Calculated properties

r²SCAN run on zinc cyanamide (R-3m) finished: B_0 = 124 GPa
r2SCAN+rVV10 run on MgAs2Te4 (R-3m) finished: bulk/shear modulus ratio = 1.69, longitudinal sound velocity v_L = 3.32 km/s, sound velocity v_T (shear mode) = 1.91 km/s, average acoustic velocity = 2.12 km/s, Debye temperature = 208 K, minimum phonon thermal conductivity = 0.43 W/m·K